First-principles data

TiNbWAl$_5$ [P4/mmm], germanium incorporated on the aluminum sublattice (Ge$_{\mathrm{Al}}$) (next to 6 Al, 2 Nb, 2 Ti and 2 W), 1 in 20 / r²SCAN / substitution energy: 0.70 eV
Cs$_2$TcCl$_4$I$_2$ [I4/mmm], neutral technetium monovacancy (V$_{\mathrm{Tc}}$), 36-atom cell / HSE06 / density of states within about 0.4 eV of the Fermi level: 0.234 states/eV per atom
AgCu$_4$Al$_3$ [Pmma], gold incorporated on the silver sublattice (Au$_{\mathrm{Ag}}$), 1 in 4 / r²SCAN+SOC (remark: doubtful: it includes the strain energy of another functional's geometry) / substitution energy: -0.61 eV
CoPdSi$_4$ [R$\bar{3}$m], neutral cobalt monovacancy (V$_{\mathrm{Co}}$), 24-atom cell / rSCAN / density of states within about 0.4 eV of the Fermi level: 0.230 states/eV per atom